r²SCAN gives tetragonal PtAu (space group P4/nmm, #129) a bulk modulus B_0 of 203 GPa.
HSE predicts that monoclinic MgCd2SeS2 (space group Cc, #9) has a computed band gap of 2.71 eV.
HSE06, as a correction to r2SCAN+rVV10 predicts that the (100) surface plane of monoclinic SnNb2O6 (space group C2/c, #15) has a HSE06 ionisation potential (IP) of 5.47 eV and an electron affinity χ of the lowest-energy surface calculated with HSE06 of 3.02 eV.
GGA-PBEsol gives rhombohedral TaNbC2 (space group R-3m, #166) a bulk modulus B_0 of 333 GPa.
HSE gives orthorhombic Cd3MnTe4 (space group Pmm2, #25) a computed band gap of 2.01 eV.
r²SCAN predicts that hexagonal RbCoNiAl9 (space group P-6m2, #187) has a transport spin polarization (negative if minority spins dominate) of 0.00 %, a smallest principal plasma frequency of 2.58 eV, a plasma frequency maximized over polarization directions of 4.45 eV, a resistivity–mean free path product of 37.5 10⁻¹⁶ Ω m², a minimum ρλ over the transport axes of 21.2 10⁻¹⁶ Ω m² and a resistivity scaling figure of merit ρ_0 × λ (worst axis) of 60.6 10⁻¹⁶ Ω m².
r²SCAN gives a neutral oxygen vacancy (Vac(O)) in monoclinic NiVO4 (space group C2/m, #12) (O-rich limit) an E_form of 0.79 eV.
r²SCAN predicts that L11 PdPt (space group R-3m, #166) has a ρ of 16.58 g/cm^3, an E_hull (compound itself excluded from the hull) of -4 meV per atom, a cohesive energy E_c of 4.93 eV/atom and a density of states at the Fermi energy of 1.62 per eV per atom.
r²SCAN predicts that the (0001) surface of SrGeTeO6 (space group P312) (remark: about 2.9 eV more on a face of like energy) has a depth of the conduction band minimum below the vacuum level in semilocal DFT of 0.70 eV and a semilocal ionization energy of 4.81 eV.
r2SCAN+U+rVV10 predicts that the (0001) surface plane of trigonal MoCl3 (space group P-31c, #163) has a surface energy of 0.11 J m-2.
r²SCAN gives orthorhombic NbCuAl (space group Amm2, #38) a transport spin polarization (negative if minority spins dominate) of 0.00 %, a smallest principal plasma frequency of 1.86 eV, a plasma frequency maximized over polarization directions of 2.89 eV, a resistivity–mean free path product of 27.3 10⁻¹⁶ Ω m², a minimum ρλ over the transport axes of 19.7 10⁻¹⁶ Ω m² and a resistivity scaling figure of merit ρ_0 × λ (worst axis) of 38.4 10⁻¹⁶ Ω m².
r2SCAN+U gives Ni3Fe4(PO4)6 (space group P-1) a ρ of 3.98 g/cm^3 and an E_hull (compound itself excluded from the hull) of -4 meV per atom.
r²SCAN gives triclinic Sr5Ti2N6 (space group P-1, #2) a modulus of rigidity (G) of 42 GPa and a Young's modulus of 106 GPa.
r²SCAN predicts that trigonal In2Ga4O9 (space group P-3c1, #165) has an elongation of the crystal's equilibrium form of 1, a flatness of the equilibrium crystal habit of 1.09, an average surface energy γ_avg of the Wulff particle of 1.36 J m-2, an energy of formation of a 5 nm nanocrystal of -1.844 eV/atom and an ECS sphericity of 0.95.
HSE gives monoclinic KGeTaO5 (space group C2/c, #15) a computed E_g^dir of 5.14 eV, a ρ of 5.61 g/cm^3 and an E_hull (compound itself excluded from the hull) of 33 meV per atom.
r²SCAN predicts that monoclinic SnTaO3 (space group C2, #5) has a ρ of 6.91 g/cm^3, an E_hull (compound itself excluded from the hull) of 108 meV per atom, a cohesive energy E_c of 6.31 eV/atom and a density of states at the Fermi energy of 0.01 per eV per atom.
r²SCAN predicts that hexagonal Re3Fe2Si3 (space group P6_3/mcm, #193) has a volume of 12.4 Å³/atom.
r²SCAN predicts that orthorhombic Ca3Tl2Ge3 (space group Pnma, #62) has a computed band gap of 0.00 eV.
r²SCAN predicts that tetragonal Sr3Al2O6 (space group I4/mmm, #139) has an electronic dielectric permittivity ε_el (r2SCAN meta-GGA) of 3.41.
r²SCAN gives the (100) surface of ScP5 (space group P21/m) a surface energy of 0.62 J m-2.
r2SCAN+U gives anatase TiO2 (space group I41/amd) a ρ of 3.86 g/cm^3 and an E_hull (compound itself excluded from the hull) of -151 meV per atom. As measured, TiO2 (I41/amd) has a density of 3.84 g/cm³ (anatase, theoretical density).
r²SCAN predicts that cubic HfRu3B (space group Pm-3m, #221) has a magnetic moment per atom of 0.00 μB/atom.
r²SCAN predicts that the (510) surface plane of monoclinic Mn3Pd7 (space group C2/m, #12) has a non-dissociative CH4 adsorption energy with the r2SCAN functional of -0.11 eV.
the study of doping limits (r2SCAN, against HSE06's band edges) predicts that stannite Cu2ZnGeS4 has an n-type doping limit below the conduction band minimum of 0.80 eV and a VBM-referenced Fermi energy at the hole-doping limit of 0.21 eV.